{"compound": "Pt2HoSi", "space_group": "No. 62", "method": "DFT-PBE", "density [g/cm³]": 13.80, "energy above competing phases [meV/atom]": -44, "states at Fermi level [per eV per atom]": 0.39}